Simulation summary

Crystal  Symmetry  Case  Method  Remark  Result
sphalerite-type cadmium(II) telluride  -  lead-on-cadmium substitution, M_tot = 0 μ_B at q = +2, M_tot = 1 μ_B at q = +1  DFT (r2SCAN)  one charge would lose its carrier to a band; such values missed their lab check  full width at half maximum of the emission band at 0 K for electron capture at charge +2 0.14 eV
wurtzite gallium(III) nitride  -  complex of a vacant nitrogen site and an oxygen-on-nitrogen substitution, total magnetic moment 0 μB for q = +2 and 1 μB for q = +1, metastable configuration at q = +2  DFT (r2SCAN)  the pair isn't bound at some charges; such values missed their lab check  emission linewidth at 0 K for hole capture by the +1 charge state 0.39 eV
monoclinic hafnium dioxide  -  complex of an interstitial nitrogen atom and a titanium-on-hafnium substitution, M_tot = 1 μ_B at q = 0, M_tot = 0 μ_B at q = -1  HISS  one charge is never the lowest (negative U); such values missed their lab check  full width at half maximum of the emission band at 0 K for electron capture at charge 0 0.59 eV
ordered Hf0.5Zr0.5O2  Pc, monoclinic  gold-on-hafnium substitution, M_tot = 0 μ_B at q = -1, M_tot = 1 μ_B at q = -2  DD-r2SCAN  the host also self-traps holes; such values missed their lab check  emission linewidth at 0 K for hole capture by the -2 charge state 0.59 eV
c-boron nitride  -  manganese-on-boron substitution, M_tot = 4 μ_B at q = 0, M_tot = 5 μ_B at q = -1  HISS  such values missed their lab check  full width at half maximum of the emission band at 0 K for electron capture at charge 0 0.64 eV
beta-Ga2O3  C2/m  Mg on Ga's site next to a vacancy of Ga, on the Ga site with 4 O neighbours at a mean 1.84 Å and the Ga site with 6 O neighbours at a mean 2.00 Å, net spin 2 μB at charge -2 and 1 μB at charge -3, in a metastable form at charge -2  DD-r2SCAN  the pair isn't bound at some charges; an unsure charge correction; its two charges lie on unlike sites; such values missed their lab check  full width at half maximum of the emission band at 0 K for electron capture at charge -2 0.65 eV
theta-aluminium oxide  -  nitrogen-on-oxygen substitution, O site type: 3 × Al at mean 1.79 Å, spin polarization 1 μB at q = 0 and 0 μB at q = -1, metastable minimum used for q = -1  DD-r2SCAN  such values missed their lab check  full width at half maximum of the emission band at 0 K for electron capture at charge 0 0.78 eV; emission linewidth at 0 K for hole capture by the -1 charge state 0.77 eV
rutile (titania)  -  vacant oxygen site, M_tot = 0 μ_B at q = +2, M_tot = 1 μ_B at q = +1  hybrid DFT (HSE06)  depends on the cell's size; the host also self-traps holes; such values missed their lab check  emission linewidth at 0 K for hole capture by the +1 charge state 0.52 eV
carbon  Fd-3m, cubic  complex of a lattice vacancy and a lattice vacancy, M_tot = 0 μ_B at q = +2, M_tot = 1 μ_B at q = +1  hybrid DFT (HSE06)  such values missed their lab check  full width at half maximum of the emission band at 0 K for electron capture at charge +2 0.21 eV
4H-SiC  P63mc  Ge on Si's site next to a vacancy of C, on the hexagonal site of Si and the quasi-cubic site of C, net spin 0 μB at charge 0 and 1 μB at charge -1, in a metastable form at charge -1  hybrid DFT (HSE06)  such values missed their lab check  emission linewidth at 0 K for hole capture by the -1 charge state 0.38 eV
diamond cubic Si  Fd-3m  S on Si's site next to interstitial O, net spin 1 μB at charge +1 and 0 μB at charge 0, in a metastable form at charge 0  HISS  such values missed their lab check  emission linewidth at 0 K for hole capture by the 0 charge state 0.09 eV
hexagonal lanthanum(III) oxide  -  carbon-on-oxygen substitution, total magnetic moment 0 μB for q = +4 and 1 μB for q = +3, metastable configuration at q = +3  DD-r2SCAN  it has rearranged away from the named sites; one charge is never the lowest (negative U); such values missed their lab check  full width at half maximum of the emission band at 0 K for electron capture at charge +4 0.45 eV
quartz (silicon dioxide)  P3_221, trigonal  complex of a fluorine-on-oxygen substitution and a carbon-on-silicon substitution, total magnetic moment 1 μB for q = 0 and 0 μB for q = -1, metastable configuration at q = -1  DD-r2SCAN  it has rearranged away from the named sites; such values missed their lab check  emission linewidth at 0 K for hole capture by the -1 charge state 0.85 eV
c-indium sesquioxide  -  complex of a vacant indium site and a tin-on-indium substitution, 6-fold O-coordinated In site (mean distance 2.18 Å) and 6-fold O-coordinated In site (mean distance 2.19 Å), total magnetic moment 2 μB for q = +2 and 1 μB for q = +1  HISS  such values missed their lab check  full width at half maximum of the emission band at 0 K for electron capture at charge +2 0.50 eV
wurtzite aluminium nitride  P6_3mc, hexagonal  osmium-on-aluminum substitution, M_tot = 1 μ_B at q = +2, M_tot = 0 μ_B at q = +1  HISS  such values missed their lab check  full width at half maximum of the emission band at 0 K for electron capture at charge +2 0.51 eV; emission linewidth at 0 K for hole capture by the +1 charge state 0.48 eV
β-trisilicon tetranitride  -  complex of an interstitial hydrogen atom and a titanium-on-silicon substitution, total magnetic moment 1 μB for q = 0 and 0 μB for q = -1, metastable configuration at q = -1  DD-r2SCAN  a lower electronic state was found; such values missed their lab check  emission linewidth at 0 K for hole capture by the -1 charge state 0.64 eV